{"compound": "O vacancy in the near-interface region of the SiO2/4H-SiC stack with polar interfaces, model 3", "system": "0.6 Å into the amorphous SiO2 from interface 1, the Si face, (0001), of 4H-SiC against SiO2, total charge 0, reaction: Si-Si + H2 → Si-H + H-Si", "method": "HISS + transition-state theory with a kT/h prefactor", "remark": "one path at one site in one model; not checked against measurements", "log10 of the forward rate constant (s⁻¹) from the ZPE-corrected barrier at 125 °C": -23.1, "log10 of the forward rate constant (s⁻¹) from the ZPE-corrected barrier at 400 °C": -8.2, "log10 k_−1 (k_−1 in s⁻¹, reverse step, ZPE-corrected) at 125 °C": -5.0, "log10 k_−1 (k_−1 in s⁻¹, reverse step, ZPE-corrected) at 400 °C": 2.5}
{"compound": "HfO2", "space_group": "Pca21", "system": "nearest-neighbor Sr(Hf)–Sr(Hf) pair, most stable geometry for each charge state", "method": "DFT-HSE06", "remark": "not checked against measurements", "relaxation volume in charge state 0 [Å³]": 27.5}
{"compound": "amorphous Ga-Zn mixed oxide with a molar Ga-to-Zn ratio of 2:1", "system": "O atom (neighbours Ga at 1.84 Å (which has 4 O), Ga at 1.94 Å (4 O), Zn at 2.08 Å (4 O); 2.67 Å from the defect) at an O vacancy holding two H (charge +1; as H2; the missing O was bonded to 2 Ga and 2 Zn; nearest metals Ga at 2.2 Å, Ga at 2.3 Å, Zn at 2.3 Å, Zn at 2.4 Å and Zn at 3.4 Å)", "method": "HSE06 on r²SCAN geometries", "remark": "not checked against measurements; a learned potential made the glass; this form is never the stable one in HSE06", "isotropic component of the ¹⁷O hyperfine tensor [MHz]": -70.3, "principal ¹⁷O hyperfine coupling constant of smallest magnitude [MHz]": -62.1, "¹⁷O hyperfine tensor eigenvalue of second-largest magnitude [MHz]": -62.3, "largest-magnitude ¹⁷O A-tensor principal component [MHz]": -86.3}
{"compound": "H2O + SiF(OH)(GeH3)2 reaction yielding SiF(OH)2(GeH3) + GeH4 in water", "system": "1 M undissociated species in pure water, implicit solvent only", "method": "PBE0-D3(BJ)/SMD//B3LYP-D4", "remark": "checked against only a few measurements", "Gibbs free energy of reaction at 25 °C [kJ/mol]": -96.6}
{"compound": "silicon-rich hydrogenated amorphous silicon nitride (SiN:H) with 13% H (modelled as Si52N56H16)", "system": "reaction Si-Si + NH3 → Si-NH2 + H-Si of one molecule with one Si-Si bond, at one 2.36 Å bond picked as typical, with the attacked Si bonded to 1 H, 2 N and 1 Si, and the leaving Si to 3 N and 1 Si at angles of 104°, 107° and 116° to the bond", "method": "rev-vdW-DF2 on r²SCAN+rVV10 geometries", "remark": "barely checked against measurements; the glass is a bond-switching model; probably about 0.2 eV too low, to judge by coupled cluster on molecules", "relative TS energy ΔETS (w.r.t. the gas-phase reactant and guest-free glass) [eV]": 2.26, "reaction barrier measured from the molecule's most stable state beside the bond [eV]": 1.30}
{"compound": "Ge(111), with one H on each top Ge atom, after replacing 7.2 H per nm² by Br", "system": "1.25 nm² cell", "method": "rev-vdW-DF2//r²SCAN+rVV10", "remark": "r2SCAN+rVV10 missed its lab check on level shifts", "shift of the vacuum level from the unmodified surface, relative to the potential deep in the slab [eV]": 1.16}
{"compound": "ferroelectric LiNbO3", "system": "Pd(Nb) defect", "method": "DD-RSH-CAM", "remark": "less sure for a partly filled d or f shell; the carriers may be the host's own; a charge may not be stable", "charge-state transition level (4+/5+) referenced to the VBM [eV]": 1.79, "charge-state transition level (4+/5+) under the CBM [eV]": 4.40}
{"compound": "bixbyite In2O3", "system": "nearest-neighbor N(O)–V(In) pair, charge 0, spin 1, on the In site with 6 O at a mean 2.19 Å, about C1 symmetry, nucleus: N with 1 O at 1.24 Å and 2 In at 2.50 to 2.54 Å, part of the defect and with the most spin", "method": "r²SCAN on HSE06 geometries", "remark": "in a test radical the isotropic part was over 25% off the all-electron value", "¹⁴N isotropic hyperfine coupling constant [MHz]": 37.8, "¹⁴N dipolar HFCC A_dip (A∥ = A_iso + 2A_dip) [MHz]": -16.6}
{"compound": "amorphous In-Ga-Zn oxide (In:Ga:Zn = 2:1:2)", "system": "Zn atom (bonded to 4 O; 2.49 Å from the defect) at interstitial H (charge +1; as a hydroxyl; nearest metals Zn at 2.4 Å, Zn at 2.5 Å, Zn at 2.5 Å, In at 2.6 Å and In at 3.0 Å)", "method": "DFT-r2SCAN", "remark": "such values missed their lab check; a learned potential made the glass; includes a lasting rearrangement of the glass", "C_Q (e²qQ/h) of ⁶⁷Zn [MHz]": -17.7, "electric field gradient asymmetry parameter": 0.06}
{"compound": "transition state for the gas-phase protolysis reaction GeH2(NH2)2 + NH3 → GeH(NH2)3 + H2", "system": "on the singlet potential energy surface", "method": "ωB97X-D3(BJ)", "r_H–H (bond being formed) [Å]": 1.18, "Mayer bond order (MBO) of the H–H bond being formed": 0.47}
{"compound": "elementary step HCOOH* + * → HCOO* + H* on Pt(111)", "method": "rev-vdW-DF2", "transition-state O–H bond length for the bond being broken [Å]": 1.70, "absolute value of the transition-state imaginary frequency, frozen slab [cm⁻¹]": 279, "net QTAIM charge on the adsorbate in the transition state [e]": -0.27, "zero-point vibrational energy correction to the forward reaction barrier [eV]": -0.13}
{"compound": "fluorinated bixbyite Y2O3(111), with 9.3 F per nm²", "system": "etch step HF(g) → F (on 1 Y) + H (on 1 O) (HF splitting its H-F bond, starting over Y and O), 1.94 nm² cell", "method": "RPBE//r²SCAN+rVV10", "remark": "not checked against measurements; the surface has many forms, and lower ones may exist", "adsorption energy of the reactant in the initial state, negative when bound [eV]": -0.30, "ΔE_rxn (separated reactants → product) [eV]": -1.00}